Calculated properties

We ran SevenNet-0 (machine-learned potential) on Ba1 H3 In1 (Pm3̄m) and found that its Hill shear modulus is 4.62 GPa, its VRH Young's modulus is 13.21 GPa, its C11 is 43.66 GPa, its C12 is 25.54 GPa, its C44 is 2.84 GPa and its Poisson's ratio ν_H in the Hill approximation is 0.430.